Crystal; Space group; Theory; Result
BaAl2Sb2O7; R32, No. 155; DFT (r2SCAN); "K/G 2.48; longitudinal wave velocity 4.62 km s⁻¹; shear wave velocity 2.37 km s⁻¹; Debye velocity 2.65 km s⁻¹; Debye temp. 306 K; amorphous limit of the lattice thermal conductivity 0.78 W/m·K"
AsOF3; P1, No. 1; r2SCAN+rVV10; VB1–VB2 splitting 0.33 eV
Ni5SiTe2; I4/mmm, No. 139; r2SCAN+rVV10; "ħω_p 3.41 eV; Fermi velocity v_F (rms) 3.74 ×10⁵ m/s; ρ·λ 17.7 ×10⁻¹⁶ Ω m²; lowest Drude plasma frequency 1.31 eV; highest plasma frequency ω_p in any direction 4.07 eV; ρλ along the most favorable axis 12.7 ×10⁻¹⁶ Ω m²"
KCrSnSe4; Pm, No. 6; r2SCAN + spin-orbit coupling; "magnetic anisotropy energy density 0.053 MJ/m³; E_MCA 0.064 meV per magnetic atom"
Rh4Sn3Ge; Pm; DFT (r2SCAN); "absorptive part of the interband relative permittivity at 3 eV 11; absorptive part of the interband relative permittivity at 5 eV 11"
Sr2CrPt3As4; P-4m2, No. 115; DFT (r2SCAN); ρλ along the worst axis 65.4 ×10⁻¹⁶ Ω m²
Ca2Au4InGa3; P-4m2, No. 115; DFT (r2SCAN); "width of the photon-energy range with hyperbolic dispersion 0.00 eV; average interband ε₂ between 800 and 2500 nm 38"
Ag7Zn2Ga2; Imm2; DFT (r2SCAN); bulk modulus B_0 97 GPa
Co3Se2S2; C2/m, No. 12; DFT (r2SCAN); "per-atom electron population of the occupied Co(3d) states 7.7; centroid of the occupied Co 3d PDOS (E_F = 0) -2.43 eV; per-atom electron population of the occupied Se(4p) states 4.5; centroid of the occupied Se 4p PDOS (E_F = 0) -4.12 eV; per-atom electron population of the occupied S(3p) states 4.5; centroid of the occupied S 3p PDOS (E_F = 0) -4.51 eV"
Ge2ON2; Cc, No. 9; DFT (r2SCAN); "per-atom electron population of the occupied Ge(4s) states 0.8; DOS-weighted average of E − E_VBM over occupied Ge 4s states -9.44 eV; per-atom electron population of the occupied Ge(4p) states 1.1; DOS-weighted average of E − E_VBM over occupied Ge 4p states -4.32 eV; per-atom electron population of the occupied O(2p) states 5.0; DOS-weighted average of E − E_VBM over occupied O 2p states -2.82 eV"
Na3TcN3; P21/c; DFT (r2SCAN); VB1–VB2 splitting 0.00 eV
InSn2Se4; I-42d; r2SCAN+rVV10; "per-atom electron population of the occupied In(5s) states 1.0; centroid of the occupied In 5s PDOS (E_F = 0) -6.47 eV; per-atom electron population of the occupied In(5p) states 1.5; per-atom electron population of the occupied Sn(5s) states 1.7; centroid of the occupied Sn 5s PDOS (E_F = 0) -6.17 eV; per-atom electron population of the occupied Sn(5p) states 1.8"
ZnF3; R-3c, No. 167; DFT (r2SCAN); "G-modulus 25.8 GPa; Young's modulus E 61.4 GPa; Poisson's ratio 0.19; mass per unit volume 4.27 g/cc; incompressibility K 28.7 GPa; A_U 4.3"
Sc8GeTe3; Pm; DFT (r2SCAN); E_form -0.91 eV atom⁻¹
MgNiAl4O8; R3m, No. 160; r2SCAN+U; largest spin magnetic moment in an atom-centered sphere 1.66 μ_B
BaPdZn6; P4/mmm; DFT (r2SCAN); "Ba 5d contribution to N(E_F) in states per eV per Ba atom 0.97; Pd 4d contribution to N(E_F) in states per eV per Pd atom 0.13; Zn 3d contribution to N(E_F) in states per eV per Zn atom 0.006"